Simulation summary

We ran r2SCAN on Ca3NNi (Cmcm, No. 63) and found that its formation energy is -0.37 eV per atom.